| compound | case | functional | remark | result |
|---|---|---|---|---|
| cleavage by aqueous HCl of the Nb–N bond in a NbO(OH)2-NHNbO(OH)2 cluster modeling the oxidized surface of niobium nitride | 3 additional explicit water molecules, 1 M preassociated etchant, incoming ligand binds to the metal first | PBE0-D3(BJ)/SMD//B3LYP-D4 | this method missed its lab check; the metal has fewer neighbors than in many solids, so may react far more easily than its film; the metal may hold too few waters; ωB97M-V's barriers on metals are below measured ones; forms with a further bridge, which can be much lower, were left out | Gibbs energy barrier at 25 °C (largest rise from the reactants or any minimum reached first) 31.4 kJ/mol; log10 of the Eyring rate per bond in s⁻¹ (25 °C, 1 mol/L of preassociated etchant) 7.3 |
| HO2⁻-induced Si–O scission in Si(OH)F2-OSi(OH)3 (a cluster mimicking SiO2) in aqueous medium via a pathway that preserves the reagent's O–O bond | 3 extra explicit H2O, [etchant] = 1 M, associative pathway | r2SCAN-D4/SMD//B3LYP-D4 | this method missed its lab check | Gibbs energy barrier at 25 °C (largest rise from the reactants or any minimum reached first, even off the path) 64.4 kJ/mol; log10 of the Eyring rate per bond in s⁻¹ (25 °C, 1 mol/L of etchant) 1.5 |
| Si-C scission of SiF3-C6H5 by HF2⁻ in water, modelling a low-k film before or after plasma exposure | 3 extra explicit H2O, [etchant] = 1 M, associative pathway | LC-ωPBE-D3(BJ)/SMD//B3LYP-D4 | this method missed its lab check | Gibbs energy barrier at 25 °C (largest rise from the reactants or any minimum reached first) 92.8 kJ/mol; log10 of the Eyring rate per bond in s⁻¹ (25 °C, 1 mol/L of etchant) -3.5 |
| aqueous cleavage of the Si-O bond of Si(CH3)(OH)2-OSiH3 (a cluster model of a low-k organosilicate) by water (helped by F⁻) | 3 extra explicit H2O, [etchant] = 1 M, associative pathway | PBE0-D3(BJ)/SMD//B3LYP-D4 | this method missed its lab check | Gibbs energy barrier at 25 °C (largest rise from the reactants or any minimum reached first) 87.4 kJ/mol; log10 of the Eyring rate per bond in s⁻¹ (25 °C, 1 mol/L of etchant) -2.5 |
| Si-Si scission by NH2O⁻(aq) (Si model cluster: Si(SiH3)2F-SiH3) | 3 additional explicit H₂O, etchant at 1 mol L⁻¹, alternative pathway (associative) rather than the lowest found | PBE0-D3(BJ)/SMD//B3LYP-D4 | this method missed its lab check; rough, as a constrained structure stands in for a saddle | Gibbs energy barrier at 25 °C (largest rise from the reactants or any minimum reached first) 83.2 kJ/mol |
| NH3-induced splitting of SiF3-OSiH3 (SiO2 model cluster) at its Si–O bond under aqueous conditions | 3 additional explicit H₂O, etchant at 1 mol L⁻¹, alternative pathway (associative) rather than the lowest found | ωB97M-V/C-PCM//B3LYP-D4 | this method missed its lab check; rough, as a constrained structure stands in for a saddle | Gibbs energy barrier at 25 °C (largest rise from the reactants or any minimum reached first) 45.2 kJ/mol |
| the aqueous oxidation of the Si-H bond of Si(GeH3)F2-H (a cluster model of SiGe) by HO2⁻ | 3 further explicit waters, etchant at 1 mol/L, multistep oxidation | LC-ωPBE-D3(BJ)/SMD//B3LYP-D4 | this method missed its lab check | Gibbs energy barrier at 25 °C (largest rise from the reactants or any minimum reached first, even off the path) 98.4 kJ/mol; log10 of the Eyring rate per bond in s⁻¹ (25 °C, 1 mol/L of etchant) -4.5 |
| cleavage of the Si–Ge bond by aqueous OH⁻ in the SiH2(GeH3)-GeH3 cluster model of SiGe | 1 further explicit water, etchant at 1 mol/L, an alternative to the lowest path found, direct path with no adduct | LC-ωPBE-D3(BJ)/SMD//B3LYP-D4 | this method missed its lab check; with so few waters the barrier may be far off; ωB97M-V's barriers for Ge and SiGe are far above those from measured etch rates | Gibbs energy barrier at 25 °C (largest rise from the reactants or any minimum reached first) 48.9 kJ/mol |